Calculated properties

formula  symmetry  functional  remark  largest spin moment on one atom [μB]
MnGe4S5  I4, tetragonal  HISS  not the ground state  4.617